Computed values

Q: What does harmonic transition-state theory on rev-vdW-DF2 give for the reaction CCHCHCO* → CCCHCO* + H* on Mo(110) (remark: this method missed its lab check on barriers)?
A: The lg(k_fwd/s⁻¹) at 200 °C is 3.5, the lg(k_fwd/s⁻¹) at 300 °C is 5.2, the lg(k_fwd/s⁻¹) at 400 °C is 6.5 and the 300 °C reverse rate constant per site at unit coverages, log10(k/s⁻¹) is 4.2.